Au4BaSb2 [#166]
functional: MACE-MPA-0 (machine-learned potential)
remark: without LO-TO splitting
highest optical phonon frequency at Γ: 121 cm^-1

IrMoPtW [#25], +2% [001] uniaxial strain, lateral dimensions fixed
functional: r2SCAN
electronic density of states near the Fermi level (within about 0.2 eV): 0.487 states/eV per atom
⟨v_F⟩: 5.597 10⁵ m/s
elastic strain energy: 10.26 meV per atom
uniaxial stress σ (positive in tension): 10.51 GPa

MoN2Zr [#174]
functional: PBE
remark: doubtful: it includes the strain energy of another functional's geometry
E_form: -1.01 eV/atom

ordered GaP0.75As0.25 [#38], under an applied pressure of 1.5 GPa
functional: PBE0@PBE
calculated minimum direct band gap: 2.741 eV